DFT results

| crystal | symmetry | case | functional | remark | result |
|---|---|---|---|---|---|
| Ba₄PbSeI₂ | P2/m | chlorine dopant on an iodine site (site 1 of 2), on 1 of 8 sublattice sites | r²SCAN+rVV10 | - | energy of substitution -0.42 eV |
| CsRb₂IrO₄ | I-4m2 | fluorine dopant on an oxygen site, on 1 of 16 sublattice sites | HSE06 | doubtful | calculated largest energy gap near the Fermi level 1.225 eV |
| MgRu₂Al₃(110) surface | P4/mmm | 8.7 Å thick film | SG4 | doubtful: it includes the strain energy of another functional's geometry | specific surface energy 1.96 J/m² |
| In₇Sn₅ | Pmm2 | aluminum dopant on a tin site (next to 6 In and 6 Sn), x_Al = 6.67% | mBEEF | - | mean density of states in a window of roughly ±0.4 eV centred on EF 0.459 states/eV per atom |